DFT results

| Compound | Symmetry | Method | Remark | Magnetic moment [μB/atom] |
|---|---|---|---|---|
| LiIrGa2 | Fm-3m | PBE | - | 0.00 |
| Ca2FeO4 | Cmce | r2SCAN | the magnetic order is undecided | 0.53 |
| B3PO6 | C2 | PBE | - | 0.00 |
| TlMnCl3 | P4/mbm | r²SCAN+U | - | 0.00 |
| Tl3TaSe4 | I-43m | HSE06 | - | 0.00 |
| Zr2AsTe2 | P-3m1 | r²SCAN+rVV10 | - | 0.00 |
| Cs2HgSn | P1 | r2SCAN | - | 0.00 |
| Na2CuBe3P3 | Imm2 | PBE | - | 0.00 |